First-principles data

formula & space group & functional & result \\
\hline
Mn1 O8 P2 Yb1 & P$\bar{1}$ & r2SCAN+U shifted to the HSE06 gap & direct absorption edge (α = 1 μm⁻¹) 3.48 eV; computed optical absorption onset relative to E$_{g}$ 0.05 eV; direct absorption edge (α = 10 μm⁻¹) 3.48 eV; optical absorption coefficient for vertical transitions at a wavelength of 589 nm 0.00 per μm; limiting efficiency of a 0.5-micrometre-thick solar cell based on the direct absorption spectrum 1.2 % \\
Au2 Ba3 In9 & Immm & r2SCAN & unscreened plasma frequency 3.45 eV; rms electron group velocity at E$_{F}$ 5.81 ×10⁵ m/s; ρ$_{0λ}$ product 25.4 ×10⁻¹⁶ Ω m²; lowest plasma frequency ω$_{p}$ 3.30 eV; maximum plasma frequency 3.68 eV; figure of merit ρλ along the optimal transport axis 21.6 ×10⁻¹⁶ Ω m² \\
Ni1 Rh1 Zn1 Zr1 & F$\bar{4}$3m & r2SCAN & real part of the dielectric function at 633 nm 7.8; Im(ε) at 633 nm 11 \\
P2 Zr1 & Pnma & r2SCAN & 4d orbital population per Zr atom (occupied states) 3.1; barycentre of the filled part of the Zr 4d band referenced to the Fermi energy -3.71 eV; 3p orbital population per P atom (occupied states) 3.5; barycentre of the filled part of the P 3p band referenced to the Fermi energy -4.03 eV \\